We ran r²SCAN+rVV10//rev-vdW-DF2 on the reaction Ru(C2H5)Cp(CO)* → RuCp(CO)* + C2H5* on Ru(10-15) (remark: this method puts whole depositions too far uphill) and found that its reaction energy at infinite separation of the adsorbed species is -0.80 eV.
When the reaction Mo((CH3)3CN)2(C2H5)Cl* + H* → Mo((CH3)3CN)2Cl* + C2H6* on Mo(110) is calculated with rev-vdW-DF2 (remark: this method puts whole depositions too far uphill; a bond is so stretched that an adsorbate may be little more than its pieces), the reaction energy at infinite separation of the adsorbed species is 0.29 eV.